HSE06 run on Ga3AsO6 (P-3, No. 147) finished: computed band gap Eg = 4.6 eV
HSE06 run on chromium(II) sulfide (P63/mmc, No. 194) finished: computed band gap Eg = 0.0 eV
r²SCAN run on HfBeZn (P-6m2, No. 187) finished: calculated density = 9.47 g/cm³, energy relative to competing phases = 54 meV per atom, cohesive energy per atom = 4.10 eV/atom, Fermi-level density of states = 0.49 per eV per atom
phonons at Γ and the response to a field (r2SCAN+rVV10) run on r-BS (R-3m), temperature: 300, carriers: holes, doping: 19 finished: εs (AMSET input) = 6.4, effective polar phonon frequency in energy units = 85 meV
derived from VASP (r2SCAN) and from harmonic phonons (PBEsol) run on aluminum diboride (P6/mmm, No. 191) finished: ρc_v (PBEsol, harmonic, 298 K) = 3.12 MJ/(m³·K)
r²SCAN run on KCuCl2 (I-42m, No. 121) finished: magnetization M = 0.0 μ_B/atom
r2SCAN+rVV10 run on Sc2GeI2 (R-3m) finished: computed band gap Eg = 0.2 eV
r2SCAN, of the electrons alone, at long wavelengths run on NaBiS2 (C2/c) finished: optical refractive index = 3.065, optical anisotropy Δn = 0.633